Mg$_{3}$Pt$_{2}$Cd$_{2}$ (R$\bar{3}$m, No. 166) by optPBE-vdW → density of states within about 0.2 eV of the Fermi energy 0.368 states/eV per atom